Simulation summary

r²SCAN+rVV10 run on hexagonal Zr5Si3(10-10) covered by TiSi2(010) (Cmcm) finished: work of separation = 4.13 J/m², shortest distance across = 2.61 Å, contact potential = 1.59 eV
r²SCAN+rVV10 run on Fm-3m Pt(110) on P4/nmm PaAs2(001), fit 2 finished: work of separation = 3.34 J/m², shortest distance across = 2.57 Å, contact potential = 0.896 eV
r²SCAN+rVV10 run on VGeTe3 bilayer (remark: this method failed a lab check: work of separation) finished: work of separation = 0.303 J/m²
r²SCAN+rVV10 run on cubic Ir(111) covered by hexagonal CrSb(0001) finished: work of separation = 3.55 J/m², shortest distance across = 2.43 Å, contact potential = -2.14 eV
r²SCAN+rVV10 run on tetragonal CdZnTe2(001) [zincblende (100)] covered by orthorhombic PtGeSe(010) finished: work of separation = 0.810 J/m², shortest distance across = 2.57 Å, interface dipole = 0.650 eV
r²SCAN+rVV10 run on Pnma SrNbO3(101) on P42/nmc ZrO2(001) (remark: this method failed a lab check: work of separation) finished: work of separation = 1.43 J/m²
r²SCAN+rVV10 run on tetragonal InGaAs2(001) [zincblende (100)] covered by cubic PtP2(100) finished: work of separation = 1.37 J/m², shortest distance across = 2.37 Å, interface dipole = 1.71 eV
r²SCAN+rVV10 run on rhombohedral MoS2(0001) covered by hexagonal GaN(0001)A finished: work of separation = 0.630 J/m², shortest distance across = 1.59 Å, interface dipole = -0.158 eV
r²SCAN+rVV10 run on monoclinic ZrS3(001) covered by tetragonal Sn(110) (remark: this method failed a lab check: work of separation) finished: work of separation = 0.402 J/m²
r²SCAN+rVV10 run on monoclinic Ba3P14(011) covered by trigonal La2O3(0001) finished: work of separation = 0.363 J/m², shortest distance across = 2.67 Å, interface dipole = -0.236 eV
r²SCAN+rVV10 run on orthorhombic Ag2GeS3(010) covered by hexagonal Hf(10-11) (remark: this method failed a lab check: work of separation) finished: work of separation = 3.68 J/m²
r²SCAN+rVV10 run on hexagonal MgTe(10-10) covered by trigonal SnS2(0001) finished: work of separation = 0.157 J/m², shortest distance across = 2.79 Å, interface dipole = -0.449 eV